DFT results

Calculations on Ba24Mo7O48U (P-1) with r²SCANh yield a computed band gap Eg of 3.42 eV.
Calculations on KOSc2Te2 (P4/mmm) with r²SCAN yield a computed band gap Eg of 0.00 eV.